First-principles data

In8SeS7 (space group P3m1, no. 156) (under an applied pressure of 0.5 GPa) was studied in PBE0@PBE, where its computed smallest valence-to-conduction band gap at the same k-point equals 2.091 eV.